DFT results

One impact of a neutral 50 eV Ar atom on α-quartz SiO2(0001) with 9.7 geminal silanols per nm² after 6.3 OH per nm² were exchanged for Cl (incident along the normal, on a line that passes 1.52 Å from Cl 0.7 Å above the top and 1.33 Å from O 2.2 Å below the top, slab at 0 K) was studied in DFT (r2SCAN) (remark: not checked against measurements; one trajectory, not a mean), where its net energy change after the Ar impact: relaxed slab with the Ar plus whatever left it at rest, minus pristine slab plus free Ar equals 3.70 eV.

One impact of a neutral 25 eV F atom on clean Si(100)-p(2×2) with buckled dimers (incident along the normal, on a line that passes 1.79 Å from Si at the top and 0.84 Å from Si 1.4 Å below the top, slab at 0 K) was studied in DFT (r2SCAN) (remark: not checked against measurements; not converged with the k-mesh; one trajectory, not a mean), where its net energy change after the F impact: relaxed slab with the F plus whatever left it at rest, minus pristine slab plus free F equals -1.59 eV.

One impact of a neutral 75 eV Ar atom on clean Mo(110) (incident along the normal, on a line that passes 0.87 Å from Mo at the top and 0.84 Å from Mo 2.1 Å below the top, slab at 0 K) was studied in PBEsol on r2SCAN geometries (remark: not checked against measurements; not converged with the k-mesh; one trajectory, not a mean), where its net impact-induced energy change after slab relaxation, counting departed species at rest and taking the unimpacted slab plus free projectile as zero equals 8.47 eV.

One impact of a neutral 15 eV Ar atom on bare Si0.5Ge0.5(100), with buckled dimers (p(2×2)) (incident along the normal, aimed at a point 0.1 Å from the highest atom, which is Ge, on a line that passes 0.09 Å from Ge at the top and 1.84 Å from Ge 1.7 Å below the top, slab at 0 K) was studied in PBEsol on r2SCAN geometries (remark: not checked against measurements; the slab is thin for this impact; not converged with the k-mesh; one trajectory, not a mean), where its net impact-induced energy change after slab relaxation, counting departed species at rest and taking the unimpacted slab plus free projectile as zero equals 2.94 eV.

Within PBEsol on r2SCAN geometries, one impact of a neutral 35 eV Ar atom on bare amorphous Al2O3 (incident along the normal, aimed at a point 0.1 Å from the highest atom, which is O, on a line that passes 0.10 Å from O at the top and 1.49 Å from Al 0.5 Å below the top, slab at 0 K) (remark: not checked against measurements; one trajectory, not a mean; a learned potential made the glass) is found to have a net impact-induced energy change after slab relaxation, counting departed species at rest and taking the unimpacted slab plus free projectile as zero of 1.59 eV.

One impact of a neutral 50 eV Ar atom on β-Si3N4(0001) with F and NH coverages of 6.0 and 6.0 nm⁻² (incident along the normal, on a line that passes 0.15 Å from H 0.7 Å above the top and 0.52 Å from N 0.2 Å below the top, slab at 0 K) was studied in r2SCAN+rVV10 on r2SCAN geometries (remark: not checked against measurements; one trajectory, not a mean), where its net impact-induced energy change after slab relaxation, counting departed species at rest and taking the unimpacted slab plus free projectile as zero equals 4.98 eV.

One impact of a neutral 15 eV He atom on clean W(100) (incident along the normal, on a line that passes 1.46 Å from W at the top and 1.59 Å from W at the top, slab at 0 K) was studied in RPBE on r2SCAN geometries (remark: not checked against measurements; one trajectory, not a mean; too near zero to tell its sign), where its net impact-induced energy change after slab relaxation, counting departed species at rest and taking the unimpacted slab plus free projectile as zero equals -0.09 eV.

Within PBEsol on r2SCAN geometries, one impact of a neutral 5 eV H atom on bare MgO(100) (incident along the normal, on a line that passes 1.09 Å from O at the top and 1.11 Å from Mg at the top, slab at 0 K) (remark: not checked against measurements; one trajectory, not a mean) is found to have a net energy change after the H impact: relaxed slab with the H plus whatever left it at rest, minus pristine slab plus free H of 0.36 eV.